Calculated properties

When the gas-phase reaction Mo(CO)5(PH3) → Mo(CO)4(PH3) + CO is calculated with a collision-limit estimate on r²SCAN-D4//PBE0-D3(BJ) (remark: not checked against measurements), the upper limit of log10 k∞ (k∞ in s⁻¹) at 200 °C is -1.0, the upper limit of log10 k∞ (k∞ in s⁻¹) at 300 °C is 2.3 and the upper limit of log10 k∞ (k∞ in s⁻¹) at 400 °C is 4.7.
We ran a collision-limit estimate on CCSD(T)//PBE0-D3(BJ) on the gas-phase reaction [La(OMe)3]2 → 2 La(OMe)3 (remark: not checked against measurements) and found that its upper limit of log10 k∞ (k∞ in s⁻¹) at 300 °C is -1.2 and its upper limit of log10 k∞ (k∞ in s⁻¹) at 400 °C is 1.8.
We ran a collision-limit estimate on PBE0-D3(BJ) on the gas-phase reaction AlCp3 → AlCp2 + Cp (remark: not checked against measurements) and found that its upper limit of log10 k∞ (k∞ in s⁻¹) at 200 °C is -8.2, its upper limit of log10 k∞ (k∞ in s⁻¹) at 300 °C is -3.2 and its upper limit of log10 k∞ (k∞ in s⁻¹) at 400 °C is 0.3.
When the gas-phase reaction CuI2 → CuI + I is calculated with a collision-limit estimate on CCSD(T)//PBE0-D3(BJ) (remark: not checked against measurements; spin-orbit coupling is treated only roughly; a large T1 diagnostic; the program warned about an electronic state), the upper limit of log10 k∞ (k∞ in s⁻¹) at 200 °C is 0.0 and the upper limit of log10 k∞ (k∞ in s⁻¹) at 300 °C is 2.8.
When the gas-phase reaction Cr(PF3)5 → Cr(PF3)4 + PF3 is calculated with a collision-limit estimate on CCSD(T)//PBE0-D3(BJ) (remark: not checked against measurements), the upper limit of log10 k∞ (k∞ in s⁻¹) at 200 °C is 0.2, the upper limit of log10 k∞ (k∞ in s⁻¹) at 300 °C is 3.5 and the upper limit of log10 k∞ (k∞ in s⁻¹) at 400 °C is 5.9.
When the gas-phase reaction LaCp2(NHtBu) → LaCp2 + NHtBu is calculated with a collision-limit estimate on ωB97M(2)//PBE0-D3(BJ) (remark: not checked against measurements), the upper limit of log10 k∞ (k∞ in s⁻¹) at 200 °C is -20.6, the upper limit of log10 k∞ (k∞ in s⁻¹) at 300 °C is -13.4 and the upper limit of log10 k∞ (k∞ in s⁻¹) at 400 °C is -8.3.
We ran a collision-limit estimate on r²SCAN-D4//PBE0-D3(BJ) on the gas-phase reaction [Sr(Me-amd)2]2 → 2 Sr(Me-amd)2 (Me-amd: N,N'-dimethylacetamidinato) (remark: not checked against measurements) and found that its upper limit of log10 k∞ (k∞ in s⁻¹) at 200 °C is -1.5, its upper limit of log10 k∞ (k∞ in s⁻¹) at 300 °C is 2.0 and its upper limit of log10 k∞ (k∞ in s⁻¹) at 400 °C is 4.5.
When the gas-phase reaction MnCp(CO)2(NCMe) → MnCp(CO)(NCMe) + CO (NCMe: acetonitrile) is calculated with a collision-limit estimate on r²SCAN-D4//PBE0-D3(BJ) (remark: not checked against measurements), the upper limit of log10 k∞ (k∞ in s⁻¹) at 200 °C is -2.9 and the upper limit of log10 k∞ (k∞ in s⁻¹) at 300 °C is 1.0.